{"compound": "vacuum-separated Hf0.5Zr0.5O2 (110) slab containing 8 cation layers and constructed from the monoclinic structure (space group P21/c)", "system": "Hf and Zr on alternating planes, each surface covered with 3 HCl per 38 Å² cell", "method": "r²SCAN+rVV10", "remark": "not checked against measurements; sensitive to the arrangement of H; the k-mesh can miss a band edge", "electron affinity χ referenced to the bulk CBM on the side with the higher vacuum level [eV]": 4.57, "electron affinity measured from the bulk E_C to the lower of the two surface vacuum levels [eV]": 4.43}